According to GGA-PBEsol, ordered In0.75Ga0.25Sb [P-43m] has a bulk modulus of 45 GPa. At the SevenNet-l3i5 (machine-learned potential) level, Rh2Cu3Al3 [P-6m2] shows a bulk modulus of 137 GPa.